Relaxed structures from a DFT study of ZrCp(NMe2)3 adsorbed on Si(100)-(2×1), with one OH and one H on each dimer, and every OH on the same side of the row

They can include metastable forms and reference structures, such as a clean host or a free molecule. Learned potentials proposed many of the starting structures, and made any amorphous part.

A slab (C11H47N3O4Si56Zr), relaxed in r2SCAN+rVV10 with the first 32 atoms held:
122
Lattice="10.8715 0 0 0 10.8715 0 0 0 35" pbc="T T F"
H 0.806 0.806 5.006
H 6.239 0.804 5
H 1.912 1.912 5.006
H 7.35 1.914 5
H 3.524 3.524 5.006
H 8.957 3.522 5
H 4.63 4.63 5.006
H 10.068 4.632 5
H 0.804 6.239 5
H 6.242 6.242 5.006
H 7.348 7.348 5.006
H 1.914 7.35 5
H 3.522 8.957 5
H 8.959 8.959 5.006
H 4.632 10.068 5
H 10.066 10.066 5.006
Si 0 0 5.928
Si 5.436 0 5.928
Si 2.718 2.718 5.928
Si 8.154 2.718 5.928
Si 0 5.436 5.928
Si 5.436 5.436 5.928
Si 2.718 8.154 5.928
Si 8.154 8.154 5.928
Si 4.077 1.359 7.287
Si 9.513 1.359 7.287
Si 1.359 4.077 7.287
Si 6.795 4.077 7.287
Si 4.077 6.795 7.287
Si 9.513 6.795 7.287
Si 1.359 9.513 7.287
Si 6.795 9.513 7.287
Si 8.134 0.021 8.639
Si 5.452 2.708 8.646
Si 10.851 2.742 8.646
Si 8.175 5.411 8.647
Si 2.692 5.456 8.643
Si 0.032 8.124 8.642
Si 5.414 8.177 8.642
Si 2.735 10.851 8.645
Si 1.36 1.366 9.93
Si 4.064 4.084 9.935
Si 6.787 6.79 9.922
Si 9.527 9.513 9.908
Si 6.804 1.371 10.063
Si 9.521 4.081 10.085
Si 1.357 6.778 10.089
Si 4.07 9.507 10.075
Si 8.19 8.127 11.212
Si 0.002 10.87 11.241
Si 2.72 2.714 11.265
Si 5.416 5.451 11.258
Si 5.441 0.012 11.438
Si 8.168 2.715 11.473
Si 0.018 5.409 11.509
Si 2.724 8.131 11.478
Si 6.884 9.449 12.632
Si 9.598 1.296 12.74
Si 4.034 1.42 12.723
Si 6.721 4.144 12.697
Si 9.453 6.852 12.742
Si 1.298 9.566 12.702
Si 1.438 3.975 12.785
Si 4.123 6.72 12.786
Si 2.251 0.46 13.913
Si 4.955 3.219 13.934
Si 7.605 5.954 13.9
Si 5.965 7.7 13.885
Si 10.365 8.679 13.921
Si 8.633 10.362 13.903
Si 0.534 2.147 14.017
Si 3.206 4.921 14.054
H 0.497 5.75 15.107
H 9.944 4.694 15.16
H 2.621 0.07 15.312
H 5.427 2.812 15.294
H 7.825 5.624 15.339
H 10.73 8.375 15.34
O 8.044 10.671 15.442
O 5.697 8.211 15.462
O 0.139 2.342 15.592
O 2.775 5.305 15.571
H 6.275 8.94 15.721
C 10.596 5.346 15.762
H 8.591 0.384 15.977
H 0.365 3.216 16.087
H 9.966 6.179 16.104
H 2.377 7.833 16.184
H 3.438 2.397 16.404
H 4.459 6.744 16.624
H 3.689 8.925 16.645
N 0.314 4.616 16.87
C 3.046 8.117 17
H 9.407 3.562 17.321
C 3.383 2.831 17.391
N 3.851 6.951 17.414
H 5.279 3.983 17.542
Zr 2.3 5.118 17.561
H 0.156 7.176 17.679
C 10.135 4.23 17.805
H 2.459 8.461 17.847
C 4.346 3.671 17.99
H 1.405 2.12 18.094
H 9.582 5.104 18.174
C 2.302 2.687 18.29
H 5.286 8.22 18.327
C 4.715 7.312 18.545
H 10.552 3.711 18.669
H 5.412 6.5 18.749
C 0.391 7.213 18.746
H 0.649 8.258 18.984
N 1.456 6.295 19.097
C 3.858 4.045 19.267
H 10.337 6.989 19.299
H 4.097 7.483 19.426
C 2.598 3.432 19.453
H 4.365 4.683 19.976
H 1.96 3.537 20.317
C 1.739 6.431 20.506
H 2.556 5.784 20.821
H 2.014 7.466 20.77
H 0.856 6.183 21.12

A slab (C11H47N3O4Si56Zr), relaxed in r2SCAN+rVV10 with the first 32 atoms held:
122
Lattice="10.8715 0 0 0 10.8715 0 0 0 35" pbc="T T F"
H 0.806 0.806 5.006
H 6.239 0.804 5
H 1.912 1.912 5.006
H 7.35 1.914 5
H 3.524 3.524 5.006
H 8.957 3.522 5
H 4.63 4.63 5.006
H 10.068 4.632 5
H 0.804 6.239 5
H 6.242 6.242 5.006
H 7.348 7.348 5.006
H 1.914 7.35 5
H 3.522 8.957 5
H 8.959 8.959 5.006
H 4.632 10.068 5
H 10.066 10.066 5.006
Si 0 0 5.928
Si 5.436 0 5.928
Si 2.718 2.718 5.928
Si 8.154 2.718 5.928
Si 0 5.436 5.928
Si 5.436 5.436 5.928
Si 2.718 8.154 5.928
Si 8.154 8.154 5.928
Si 4.077 1.359 7.287
Si 9.513 1.359 7.287
Si 1.359 4.077 7.287
Si 6.795 4.077 7.287
Si 4.077 6.795 7.287
Si 9.513 6.795 7.287
Si 1.359 9.513 7.287
Si 6.795 9.513 7.287
Si 8.132 0.023 8.644
Si 5.457 2.704 8.644
Si 10.848 2.741 8.643
Si 8.169 5.415 8.645
Si 2.696 5.46 8.646
Si 0.028 8.132 8.642
Si 5.414 8.175 8.646
Si 2.74 10.842 8.64
Si 1.355 1.349 9.91
Si 4.079 4.085 9.929
Si 6.785 6.788 9.931
Si 9.518 9.512 9.918
Si 6.796 1.366 10.076
Si 9.509 4.08 10.077
Si 1.365 6.801 10.084
Si 4.073 9.506 10.082
Si 2.73 2.691 11.217
Si 8.178 8.131 11.228
Si 0.006 10.865 11.244
Si 5.424 5.443 11.275
Si 5.439 0 11.461
Si 8.157 2.721 11.48
Si 0.004 5.434 11.468
Si 2.728 8.146 11.499
Si 9.59 1.294 12.728
Si 4.013 1.419 12.72
Si 1.441 3.991 12.673
Si 6.729 4.146 12.738
Si 9.456 6.855 12.739
Si 6.879 9.436 12.676
Si 1.296 9.585 12.733
Si 4.136 6.722 12.794
Si 2.216 0.513 13.941
Si 0.509 2.237 13.942
Si 4.932 3.213 13.934
Si 7.647 5.947 13.946
Si 5.957 7.685 13.949
Si 10.369 8.666 13.94
Si 8.642 10.364 13.924
Si 3.177 4.893 13.973
H 2.585 0.147 15.345
H 5.319 2.802 15.321
O 2.502 5.147 15.444
H 8.002 5.585 15.355
H 10.726 8.324 15.352
O 10.858 2.628 15.467
O 5.564 8.195 15.486
O 8.073 10.721 15.456
H 6.11 8.915 15.82
H 8.594 0.488 15.952
H 0.439 3.325 15.974
H 10.451 5.734 16.102
H 3.002 5.332 16.306
H 5.334 5.784 16.639
H 3.671 2.198 17.021
H 9.234 3.784 17.028
H 0.877 6.44 17.045
C 10.817 5.873 17.13
H 3.689 7.539 17.062
H 5.085 4.16 17.299
H 1.107 1.581 17.457
C 4.983 5.222 17.516
H 10.086 6.496 17.665
N 0.155 4.599 17.802
N 3.602 5.561 17.836
C 3.166 2.237 17.976
C 9.77 3.898 17.979
C 3.484 7.013 18.002
C 1.813 1.903 18.208
H 5.663 5.476 18.343
H 2.485 7.29 18.347
H 9.937 2.903 18.393
Zr 2.013 4.428 18.696
H 9.106 4.447 18.664
H 4.201 7.382 18.749
C 3.738 2.632 19.212
H 4.757 2.952 19.366
C 1.543 2.106 19.581
H 0.595 1.953 20.075
C 2.736 2.551 20.204
H 10.424 5.719 20.265
N 1.637 5.575 20.361
H 3.698 5.594 20.779
C 0.371 5.943 20.95
H 2.853 2.793 21.25
C 2.746 5.881 21.239
H 0.338 7.018 21.18
H 2.799 6.958 21.454
H 0.184 5.407 21.895
H 2.668 5.357 22.205
